Calculated properties

compound	space group	case	theory	remark	result
wurtzite AlN	-	Pd_Al defect, charge 0, spin 3/2, about C3v symmetry, nucleus: N with 3 Al at 1.86 to 1.88 Å and 1 Pd at 2.08 Å, 2.08 Å from the atom with the most spin, mean of 4 alike	PBEsol on HSE06 geometries	-	¹⁴N isotropic hyperfine coupling constant 6.12 MHz; axial part b of the ¹⁴N hyperfine interaction (A∥ = a_iso + 2b) 3.64 MHz; ¹⁴N nuclear quadrupole coupling constant 2.23 MHz; net unpaired spin inside the atomic Voronoi polyhedron 0.320 electrons
Ir(111), with a quarter layer of O in fcc hollows (2×2)	-	surface O atom (bonded to Ir, and to Ti of the adsorbate; 0.8 Å above the adsorbate-free surface's top heavy atom) beside intact adsorbed TiI4, coverage 0.98 per nm²	RPBE ΔSCF on r2SCAN+rVV10 geometries	its lab check passed, but had no case like this; at best metastable, as a reacted form is lower; a bond of the surface opens	binding energy of the O 1s photoemission line (zero at the Fermi level, calibrated using one measured line) 529.51 eV
AlI3 adsorbed on Al/Co-terminated CoAl(110) precovered with 3.3 PF3 per nm²	-	0.91 nm² cell	rev-vdW-DF2	this method missed its lab check on clean surfaces; an adsorbed state may be short-lived	adsorption energy E_ads (negative = bound) -2.22 eV
extra Ir atom in amorphous sp²-bonded BN	-	charge 0, mean over cells' lowest sites	r²SCAN	the glass is a bond-switching model; the guest binds to a flaw of the glass in some cells	Bader charge of Ir 0.04 e; total spin moment of the cell 1 μB
non-crystalline In–Ga–Zn oxide with [In]:[Ga]:[Zn] = 2:1:1	-	hydroxyl's O at interstitial H (charge -1; with two electrons trapped on metals)	HSE06 on r2SCAN geometries	such values missed their lab check; a learned potential made the glass; most sites may ionize in a larger cell; some sites aren't minima in HSE06; most sites include a lasting rearrangement of the glass; most sites are probably less stable than at charge +1	average absolute quadrupolar coupling constant C_Q of O-17, 4 sites bonded to 1 In, 1 Ga and 1 Zn 5.63 MHz; average magnitude of C_Q = e²qQ/h for ¹⁷O over the 4 sites with a bonding environment of 1 In and 2 Zn 4.58 MHz
gaseous IrH(CO)4	-	name: tetracarbonylhydridoiridium	binary-encounter-Bethe (BEB) theory on G0W0 levels//ωB97X-D3(BJ)	not checked against measurements	total electron-impact ionization cross section at 70 eV 17.9 Å²; total electron-impact ionization cross section at 100 eV 18.1 Å²; total electron-impact ionization cross section at 200 eV 15.2 Å²; total electron-impact ionization cross section at 500 eV 9.37 Å²; total electron-impact ionization cross section at 1000 eV 5.80 Å²
SrF2(111)	-	reaction Sr(acnac)* + F* + Hacnac(g) → Sr(acnac)2* + HF(g) (acnac = 4-iminopent-2-en-2-olate) at a top Sr atom (originally bonded to 7 F), 1.29 nm² cell	r2SCAN+rVV10	not checked against measurements	ligand-uptake reaction energy 0.80 eV
aqueous Si-Si bond cleavage of SiF2-Si by OH⁻ plus N(CH3)4⁺, ten-atom silicon cage capped with H, edge site, as on the (100) face (cluster model)	-	3 further explicit waters, etchant at 1 mol/L, its parts already together, associative path	r2SCAN-D4/SMD//B3LYP-D4	this method missed its lab check; no saddle was found, so a constrained structure stands in for it	ΔG‡(TS1) vs. separated reactants (Si–O formation + H transfer, 25 °C) 38.2 kJ/mol
monoclinic As2Se3	-	Au_i defect	r2SCAN+rVV10 with HSE06 band edges	a lower state may be missing; spin-orbit coupling matters here, and is left out; less sure for a partly filled d or f shell	(+/-) charge transition level above the VBM 1.45 eV; (+/-) charge transition level below the CBM 0.55 eV
interstitial H in the Mo(100) subsurface	-	the most weakly bound atom of an adsorbed layer of 10.1 H atoms/nm² (8 per cell), with the others left on the surface, most stable site 2.15 to 4.3 Å deep	rev-vdW-DF2	-	H z-coordinate relative to the top atoms of the clean slab (positive towards vacuum) -4.58 Å; H–Mo nearest-neighbour distance 1.84 Å; distance d_H–H to the nearest neighbouring H of the overlayer 5.69 Å; Bader charge on H -0.48 e
GeSe2 (amorphous)	-	reaction Ge-Se + HCl → Ge-Cl + H-Se of one molecule with one Ge-Se bond, at one 2.5 Å bond picked for a low transition state, with the attacked Ge bonded to 3 Se, and the leaving Se to 2 Ge at an angle of 93° to the bond, with the molecule beside it, before it reacts	r2SCAN+rVV10	a learned potential made the glass	r(Ge_attacked–Se_leaving) 2.51 Å; distance between the attacked Ge and the Cl of the molecule 7.86 Å; separation of the migrating hydrogen from the molecule-derived chlorine 1.29 Å; leaving Se–transferred H separation 5.74 Å
missing O atom near the interface of La-doped HfO2/SiO2 on an Si(001) substrate	-	0.3 Å into the amorphous SiO2 from interface 3, the second interface of SiO2 with HfO2, total charge 0, reaction: the O vacancy + H2 → 2 H on its cations	HISS + transition-state theory with a kT/h prefactor	one path at one site in one model; not checked against measurements	log10 of the forward rate constant (s⁻¹) from the ZPE-corrected barrier at 125 °C 10.7; log10 of the forward rate constant (s⁻¹) from the ZPE-corrected barrier at 400 °C 11.8; common logarithm of the zero-point-corrected back-reaction rate in s⁻¹ at 125 °C -6.6; common logarithm of the zero-point-corrected back-reaction rate in s⁻¹ at 400 °C 1.6
Cl/Si(100) at a coverage of 10.2 nm⁻² (substrate initially bare with p(2×2) buckled dimers)	-	recoil ejection of Cl from the surface, kick along the outward normal to the Cl atom, which has 1 Cl-Si bond to the surface and is outermost, 1.18 nm² cell at 0 K	r²SCAN	this method missed its lab check on differences between elements' cohesive energies	energy required to fully detach neutral Cl without re-optimisation of any atomic positions 4.32 eV
clean Pd(111)	-	surface Pd atom (bonded to 2 H and 9 Pd; 0.1 Å above the adsorbate-free surface's top heavy atom) beside reacted AsH3 (split into As (on Pd) and 3 × H (on Pd)), coverage 0.95 per nm²	r2SCAN on r2SCAN+rVV10 geometries	other products may be lower	ground-state Bader charge of Pd 0.06 e; Pd Bader charge (core-hole state, incl. hole charge) 0.25 e
the aqueous cleavage of the Si-H bond of Si(SiH3)3-H (a cluster model of silicon) by F⁻	-	no further explicit waters, etchant at 1 mol/L, associative path	ωB97M-V/SMD//B3LYP-D4	this method missed its lab check; the vibrations don't confirm a saddle; with so few waters the separated reactants lie too high, so the etchant seems too reactive	Gibbs free energy of the first transition state (Si-F bond formation) relative to the separated reactants at 25 °C 6.6 kJ/mol
hydroxylated rutile SnO2(110) with 4.7 terminal and 4.7 bridging OH groups per nm²	-	reaction O-SnMe3* + H2O → O-SnMe2(OH)* + CH4 (co-reactant's ligand exchange; following O-H* + SnMe4 → O-SnMe3* + CH4; the grafted Sn is bonded to one O of the surface), 1.29 nm² cell	rev-vdW-DF2//r2SCAN+rVV10	not checked against measurements; sensitive to the slab's thickness	ΔE_ads before reaction (negative if bound) -0.70 eV
clean β-Ga2O3(010) surface	-	etch step *Ga + *OH + HCl(g) → *Ga-Cl + H2O(g) (HCl turning OH into H2O; once the site has reacted with 1 HCl), 1.37 nm² cell	transition-state theory on HSE06-D3(BJ)//r2SCAN+rVV10	not checked against measurements; a barrierless path may exist; the products lie above the transition state; the surface is metastable, as it has a lower form	log10 of the reaction rate per free site in s⁻¹ from the gas phase at 1 Torr and 25 °C 4.0; log10 of the reaction rate per free site in s⁻¹ from the gas phase at 1 Torr and 250 °C 3.4; log10 of the reaction rate per free site in s⁻¹ from the gas phase at 1 Torr and 600 °C 3.1; decadic logarithm of the barrier-crossing rate constant in s⁻¹ from the adsorbed state at 25 °C 8.6; decadic logarithm of the barrier-crossing rate constant in s⁻¹ from the adsorbed state at 250 °C 9.7; decadic logarithm of the barrier-crossing rate constant in s⁻¹ from the adsorbed state at 600 °C 10.3
TiB2	P6/mmm	Ge migration by the vacancy mechanism, on Ti's site, paired with a vacancy of Ti	r²SCAN	this method missed its lab check; may not be converged with the cell's size	Q at fixed vacancy concentration 3.99 eV
NH3* → NH2* + H* on EtCp-precovered Ru(10-15) (1.8 EtCp/nm²)	-	1.69 nm² cell	r2SCAN+rVV10//rev-vdW-DF2	the same calculation in rev-vdW-DF2 missed its lab check on clean surfaces' barriers	transition-state energy relative to the adsorbed reactant 0.85 eV; ETS − E(separately adsorbed products) 1.81 eV
hydroxylated α-Al2O3(0001) (15.3 bridging OH/nm²)	-	Zr atom (in C9H24N3Zr; bonded to 3 N, and to 3 O of the surface) of the adsorbed product of the step O-H* + Zr(NEtMe)4 → O-Zr(NEtMe)3* + HNEtMe, coverage 0.73 per nm²	r2SCAN on r2SCAN+rVV10 geometries	the product may have lower forms	ground-state Bader charge of Zr 2.50 e; Zr Bader charge (core-hole state, incl. hole charge) 2.44 e; gain in QTAIM electron population of the adsorbate due to the core hole (exaggerates the charge transfer) 0.27
W adatom on the Si/W-terminated (103) surface of C11b WSi2	-	ideal cut	GGA-PBEsol	not checked against measurements; its lowest form is W on Si's site plus Si adatom; this ideal face wouldn't be stable in equilibrium; may not be converged with the cell's size	effective formation energy at 300 °C relative to the stoichiometric bulk crystal 1.85 eV
Ge(111) with one H on each top Ge atom	-	etch step I(g) → I (on the site's own Ge), with none of the surface's bonds parted (the first reaction of I• near the Ge-Ge back bond of (*Ge)3GeI), 1.25 nm² cell	RPBE//r2SCAN+rVV10	not checked against measurements; its electronic state is in doubt; the product is barely a minimum; without the halogen atom's spin-orbit coupling	ΔE from the separated reactants to the product 0.13 eV
HfZrO4	Pc, monoclinic	N_O-Ta_Hf complex, an ordered alloy, in its lowest form at each charge	DD-r2SCAN	not checked against measurements	relaxation volume ΔV_rel of the 0 charge state -1.6 Å3; slope of the defect formation energy versus biaxial strain in the (001) plane (tensile positive) for charge state 0 39 meV/%; strain coefficient of the formation energy for uniaxial stress along [100], tension positive, charge state q = 0 10 meV/%
perovskite SrHfO3 with 1 Zn for Sr in 8 formula units	-	stress-free, space group Pm, pseudocubic axes a ≤ b ≤ c	LDA	not checked against measurements; includes local shifts around the defects	site-averaged Hf polar displacement δa 0.022 Å; mean polar off-centring of hafnium along the b axis 0.000 Å; mean Hf polar displacement ⟨uc⟩ 0.051 Å; polarization estimated from nominal ionic charges 14.0 μC cm⁻²